Calculated properties

Crystal  Space group  Method  Density by the RPA [g/cm³]
AlSrSi5O2N7  P1  derived from the RPA on the volume (on r²SCAN's orbitals)  3.27